DFT results

Calculations on a Ti atom (bonded to 1 O at 1.95 Å and 5 N at 2.01 to 2.33 Å; 2.4 Å from the defect's centre; in the electrode's outer plane) at an O vacancy (2.1 Å into the monoclinic HfO2(010) from the electrode's outer plane) in a stack of monoclinic HfO2(010) sandwiched between TiN(001) electrodes with an excess of 7.5 O atoms/nm² with r²SCAN ΔSCF (remark: atoms' shifts narrowly missed their lab check; one small model of the interface; includes a wider rearrangement of the stack) yield a core-level Ti 2p binding-energy shift (relative to the same atom without the defect) of -0.08 eV.

Calculations on Y incorporated on the Ti sublattice in rutile TiO2 [P42/mnm] (charge -1, atom: Ti with 6 O at 1.89 to 2.00 Å, 3.0 Å from the defect) with r²SCAN ΔSCF (remark: such values missed their lab check, which had only other elements) yield a core-level Ti 2p binding-energy shift (relative to the perfect crystal) of -0.26 eV, an initial-state part of the Ti 2p shift (relative to the perfect crystal) of -0.32 eV and a final-state (screening) part of the Ti 2p shift (relative to the perfect crystal) of 0.06 eV.

With LAK ΔSCF on r²SCAN geometries, we obtain for a Ti atom (bonded to 6 N at 1.88 to 2.41 Å; bonded to the added N; 0.3 Å outside the electrode's outer plane against the amorphous HfO2) at interstitial N (2.1 Å into the amorphous HfO2 from the electrode's outer plane) in a stack of a-HfO2/a-SiO2 MIM structure (TiN(001) electrodes, added O dose of 1.7 × 10¹⁴ atoms/cm²) (remark: atoms' shifts narrowly missed their lab check; one small model of the interface; includes a wider rearrangement of the stack) a core-level Ti 2p binding-energy shift (relative to the same atom without the defect) of 0.74 eV.